Simulation summary

CaLaZn₄ (space group F4̄3m) / PET-OMat-S (machine-learned potential) / bulk modulus: 48 GPa
Hf₂MoPd (space group Fm3̄m) / PET-OMat-S (machine-learned potential) / bulk modulus: 158 GPa
Y₂TeSeF₂ (space group C2/m) / GGA-PBEsol / bulk modulus: 67 GPa
Mg₄Nb₂PdAu₅ (space group I4/mmm) / GGA-PBEsol / bulk modulus: 122 GPa
PdPtNi₂Te₈ (space group C2/m) / HSE06+D3(BJ) / bulk modulus: 80 GPa
BaSnSeO₆ (space group P312) / SevenNet-0+D3(BJ) (machine-learned potential) / bulk modulus: 91 GPa
ZrIrIn₅ (space group P4/mmm) / GGA-PBEsol / bulk modulus: 99 GPa
Ag2ScGaSSe3 (space group P1) / SG4 / bulk modulus: 35 GPa
Al₅P₂AsBi₂ (space group I4̄m2) / PET-MAD-S 1.6 (machine-learned potential) / bulk modulus: 61 GPa
Ti₆CuTe₂ (space group P6̄2m) / GGA-PBEsol / bulk modulus: 129 GPa
CaPbTi₂O₆ (space group Pmm2) / GGA-PBEsol / bulk modulus: 71 GPa
Hf₂AlC (space group R3m) / PET-OMAD-S (machine-learned potential) / bulk modulus: 125 GPa
SnNb₂GaSb₂ (space group P4̄m2) / HSE / bulk modulus: 130 GPa
ordered BeZnSe₀.₅S₁.₅ (space group Cm) / PET-MAD-S 1.6+D3(BJ) (machine-learned potential) / bulk modulus: 83 GPa
Ag2PbZrS2Se2 (space group C2) / PET-MAD-S 1.6 (machine-learned potential) / bulk modulus: 26 GPa
Na4BaP2 (space group R-3m) / PET-OMat-S+D3(BJ) (machine-learned potential) / bulk modulus: 32 GPa